Calculated properties

| formula | space group | functional | result |
|---|---|---|---|
| KNaAgP | P2_1/m, No. 11 | r2SCAN+rVV10 | distance to the next valence band 0.08 eV |
| Cr3Si4 | I4/mmm, No. 139 | r2SCAN | electrons per atom (filled shells, Cr 3d) 5.5; band centre from the Fermi level (filled shells, Cr 3d) -2.31 eV; electrons per atom (filled shells, Si 3p) 2.7; band centre from the Fermi level (filled shells, Si 3p) -5.08 eV |